DFT (LDA) predicts that B$_{2}$O$_{3}$-II (remark: doubtful: it includes the strain energy of another functional's geometry) has an energy relative to the P3121 structure of -103.2 meV/atom.

rigid-ion Morse (force field) predicts that stishovite (SiO2) (P42/mnm) has an energy relative to the P3121 structure of 258.9 meV/atom.